Simulation summary

Crystal	System	Functional	Remark	Dissociation energy (T = 0 K) [eV]
gas-phase fragmentation of GeF4⁺ to F⁺ and neutral GeF3	-	ωB97M-V//ωB97X-D3(BJ)	not checked against measurements; unsure, as CCSD(T) disagrees	7.94
gas-phase dissociation Ir(iPr-amd)(CO)2⁺ → Ir(iPr-amd)(CO) + CO⁺	iPr-amd: N,N'-diisopropylacetamidinato	ωB97M-V//ωB97X-D3(BJ)	not checked against measurements	9.80
gas-phase reaction CH2(SiCl3)2⁻ → SiCl3CHSiCl3 + H⁻	parent molecule: bis(trichlorosilyl)methane	ωB97M-V//ωB97X-D3(BJ)	not checked against measurements	4.16
the gas-phase dissociation (SiCl3)2O⁺ → SiCl3O + SiCl3⁺	parent molecule: hexachlorodisiloxane	ωB97M-V//ωB97X-D3(BJ)	not checked against measurements	2.82